DFT results

| Crystal | Case | Theory | Remark | Result |
|---|---|---|---|---|
| bare (10-10) β-Si3N4 | surface Si atom (bonded to 3 N; 0.1 Å below the adsorbate-free surface's top heavy atom) beside intact adsorbed O3, coverage 0.76 per nm² | r²SCAN ΔSCF on r²SCAN+rVV10 geometries | its lab check passed, but had no case like this; a bond of the surface opens | BE(Si 2p3/2) relative to E_vac of the surface prior to adsorption (single-line experimental calibration) 108.52 eV; Si 2p3/2 core-level shift with respect to the substrate line 1.14 eV; initial-state contribution to the Si 2p3/2 core-level shift relative to the substrate peak 1.14 eV; final-state (screening) contribution to the Si 2p3/2 binding energy shift from the substrate line 0.00 eV |
| OH/H-terminated Si(100)-(2×1) (one of each per dimer, all OH on the same side of the dimer row) | surface Si atom (bonded to 3 Si, and to O of the adsorbate; 1.6 Å below the adsorbate-free surface's top heavy atom) beside reacted Ti(OMe)4 (turned into C4H13O5Ti (with OH from the slab, on Si)), coverage 0.85 per nm² | PBEsol ΔSCF on r²SCAN+rVV10 geometries | its lab check passed, but had no case like this; the surface is metastable, as it has a lower form; other products may be lower | BE(Si 2p3/2) relative to E_vac of the surface prior to adsorption (single-line experimental calibration) 104.69 eV; Si 2p3/2 core-level shift with respect to the substrate line 0.98 eV |